{"formula": "B2 AlNi", "sg": "Pm-3m", "case": "manganese dopant on an aluminum site (Mn_Al)", "xc": "RPBE", "remark": "not checked against measurements", "isotropic principal value of the elastic dipole (positive if it expands the crystal) [eV]": 0.7}
{"formula": "amorphous In-Ga-Zn-O (In:Ga:Zn = 1:2:1)", "case": "O atom (bonded to 2 In and 2 Ga; 3.66 Å from the defect) at an O vacancy holding one H (charge +1; as H on metal; the missing O was bonded to 1 In, 2 Ga and 1 Zn; nearest metals Ga at 1.8 Å, In at 2.0 Å, Ga at 2.5 Å, Zn at 2.6 Å and Ga at 3.7 Å)", "xc": "LAK on r2SCAN geometries", "remark": "such values missed their lab check; a learned potential made the glass", "quadrupole coupling C_Q of ¹⁷O [MHz]": 2.16}
{"formula": "amorphous InGaZnO4 with a low mass density of 5.53 g cm⁻³", "case": "O atom (bonded to 3 In and 1 Zn; 2.75 Å from the defect) at an O vacancy holding one H (charge +1; as H on metal; the missing O was bonded to 4 In; nearest metals In at 2.2 Å, In at 2.3 Å, In at 2.5 Å, In at 2.5 Å and Ga at 3.5 Å)", "xc": "DFT-r2SCAN", "remark": "not checked against measurements; a learned potential made the glass; without the cell's charged background, about 0.2 eV higher per unit of positive charge; with the core hole its sign may differ", "initial-state O 1s binding-energy shift (relative to its element's mean in the defect-free film) [eV]": 0.30, "initial-state O 1s binding-energy shift (relative to the same atom without the defect) [eV]": 0.30}
{"formula": "Rh(F) Σ11 (113)/[1-10] symmetric tilt grain boundary, fcc Rh host with F at the boundary", "case": "energetically preferred interstitial position, 0.84 nm² of boundary area per solute atom", "xc": "DFT-r2SCAN", "remark": "this method missed its lab check", "segregation energy from a substitutional site in bulk Rh (negative if bound) [eV]": 0.40}
{"formula": "gas-phase reaction Al(CH3CH(CH3)O)(CH3)2 + HOSiH2OSiH2OH → Al(OSiH2OSiH2OH)(CH3CH(CH3)O)(CH3) + CH4", "case": "second reactant: a molecular model of a pair of neighbouring silanols; surface modeled: silica", "xc": "ωB97X-D3(BJ)", "Al-C distance (reacting bond in the first reactant) [Å]": 1.95, "Al-C Mayer bond order (reacting bond in the first reactant)": 1.08, "Hirshfeld charge on the Al in the first reactant [e]": 0.61, "H-O distance (shorter reacting bond in the second reactant) [Å]": 0.96, "H-O Mayer bond order (shorter reacting bond in the second reactant)": 0.94, "H-O distance (longer reacting bond in the second reactant) [Å]": 0.97}
{"formula": "reaction Ru(MeCp)2* + H* → Ru(MeCp)* + MeCpH* on Ru(0001)", "case": "MeCpH: 1-methylcyclopentadiene", "xc": "harmonic transition-state theory on optB88-vdW//rev-vdW-DF2", "remark": "the same calculation in rev-vdW-DF2 missed its lab check on barriers; the path may rise further; only an estimate, as no saddle converged", "log10 of the forward rate constant in s⁻¹ (200 °C, per site at unit coverages)": -1.2, "log10 of the forward rate constant in s⁻¹ (300 °C, per site at unit coverages)": 1.3, "log10 of the forward rate constant in s⁻¹ (400 °C, per site at unit coverages)": 3.1, "log10 of the backward rate constant in s⁻¹ (300 °C, per site at unit coverages)": -12.3}
{"formula": "[MnO2(OH)2](aq)", "case": "tetrahedral, doublet", "xc": "ωB97M-V/SMD//B3LYP-D4 with no outer waters", "HOMO energy [eV]": -11.211, "LUMO energy (may be a diffuse state) [eV]": -2.744, "continuum solvation energy [kJ/mol]": -48.0, "dipole moment [D]": 4.13}
{"formula": "H diffusing outward at the Si-terminated (112) surface of WSi2 (tetragonal)", "case": "absorbed H (up to 2.15 Å deep) to adsorbed, each in its lowest-energy site, 1.2 atoms/nm²", "xc": "RPBE on rescaled rev-vdW-DF2 geometries", "remark": "not checked against measurements", "overall barrier (without zero-point energy) [eV]": 0.54}